Ru lattice diffusion in face-centred cubic Rh by RPBE (remark: the same calculation in r2SCAN missed its lab check) => energy difference between substitutional Ru and the most stable state of Ru there 0.00 eV